First-principles data

| crystal | symmetry | case | theory | remark | surface formation energy [J/m2] |
|---|---|---|---|---|---|
| orthorhombic In4GaN5 | Imm2 | (1 0 0) surface, film thickness 3.4 Å | SOGGA | doubtful: it includes the strain energy of another functional's geometry | 1.2 |
| orthorhombic Ni6Cu5Al | Immm | (0 0 1) surface, film thickness 16.0 Å | DFT-r2SCAN | - | 2.2 |
| tetragonal Pt5Au4 | I4/mmm | (1 1 0) surface, film thickness 12.0 Å | DFT (LDA) | doubtful: it includes the strain energy of another functional's geometry | 2.1 |
| tetragonal NiCu4 | I4/mmm | (1 0 1) surface, film thickness 9.9 Å | HISS | doubtful: it includes the strain energy of another functional's geometry | 1.7 |
| monoclinic Ca2RhF8 | C2/m | (0 0 1) surface, film thickness 12.7 Å | DFT-HSE06 | - | 0.4 |
| rhombohedral Ga4N3P | R3m | (11-20) surface, film thickness 5.0 Å | DFT-PBEsol | - | 1.2 |
| rhombohedral La2Pd6B | R-3m | (0001) surface, film thickness 20.5 Å | SevenNet-0 (machine-learned potential) | doubtful | 0.7 |
| VIr3In2 | P4/mmm | (101) surface, 5.6 Å film | vdW-DF-cx | doubtful: it includes the strain energy of another functional's geometry | 2.3 |